DFT results

TiNbCrN₃ in P-3m1 | PBEsol | N(E) within ~0.4 eV of E_F 0.475 states/eV per atom | spin polarization near E_F 18.28 % | maximum local spin moment 2.177 Bohr magnetons
YAl₂Ge₂ in P-3m1 | SCAN | N(E) within ~0.4 eV of E_F 0.278 states/eV per atom
CuPt in P4/nmm, 2 + 2 superlattice | PBE (remark: doubtful) | N(E) within ~0.4 eV of E_F 0.711 states/eV per atom
Co₂NiIrAl₄ in P4/mmm, 2:2 superlattice | PBEsol | N(E) within ~0.4 eV of E_F 0.483 states/eV per atom
HfMgZn₄ in F-43m, 1:1 superlattice | PBE (remark: doubtful) | N(E) within ~0.4 eV of E_F 0.578 states/eV per atom
Ta₃Ti₃BSi₂ in P31m, 2:2 superlattice | LDA | N(E) within ~0.4 eV of E_F 0.619 states/eV per atom
Ti₂SSe₂Te in Pm | LDA | N(E) within ~0.4 eV of E_F 0.632 states/eV per atom
WMo₂ in Fmmm | rVV10 | N(E) within ~0.4 eV of E_F 0.594 states/eV per atom
NbMoSe₄ in P-6m2 | GFN1-xTB (tight binding) | N(E) within ~0.4 eV of E_F 0.550 states/eV per atom
Be₂YNbGe₂ in P-3m1 | optB88-vdW | N(E) within ~0.4 eV of E_F 0.251 states/eV per atom
Zr₃CN in R3m | r²SCAN | N(E) within ~0.4 eV of E_F 0.492 states/eV per atom
GdGeSn in I-4m2 | PBE | N(E) within ~0.4 eV of E_F 0.988 states/eV per atom | spin polarization near E_F -54.94 % | maximum local spin moment 6.983 Bohr magnetons